trigonal V<sub>2</sub>Li<sub>2</sub>MgBaO<sub>8</sub> in P-3
functional: PET-OMAD-S (machine-learned potential)
volume per atom: 12.0 Å³/atom